Computed values

## ordered PtGe0.5Si0.5 (#11), (010) facet, 7.4 Å film
DFT-LDA results
D(E) averaged from about 0.2 eV below to about 0.2 eV above E_F: 0.388 states/eV per atom

## TiMoSe4 (#51)
PBE+D3(BJ) results
a: 12.42 Å
lattice parameter b: 3.329 Å
lattice parameter c: 5.861 Å
ρ: 6.298 g/cm^3
average nearest-neighbor distance ⟨d_NN⟩: 2.529 Å
avg. interlayer spacing: 6.211 Å

## Sn3SiGeC3 (#156)
DFT (PBEsol) results
atomic volume: 16.7 Å^3/atom

## ordered Cd0.75Zn0.25S (#156), antimony incorporated on the zinc sublattice, under -2.4% of biaxial strain in the (0001) plane (on the ordered crystal's own axes), 1 in 4
DFT-LDA results
a: 3.875 Å
lattice parameter c: 13.68 Å
average bond length at the dopant site (4 nearest neighbors): 2.689 Å
per-atom volume change ΔV/V_0: 1.413 %

## wurtzite BN, (10-10) facet, 4.4 Å film
PET-OMat-S (machine-learned potential) results
E_surf: -0.39 J/m²

## NaIn2 (P6/mmm), (10-11) surface, 11.1 Å film
PBE+D3 results
D(E) averaged from about 0.2 eV below to about 0.2 eV above E_F: 0.471 states/eV per atom

## Y3ScCu4 (#229)
DFT (r2SCAN) results
atomic volume: 19.8 Å^3/atom

## Sc2CO (#166), neutral scandium vacancy defect, 28-atom cell, from the pure elements
SevenNet-0 (machine-learned potential) results
formation energy: 4.67 eV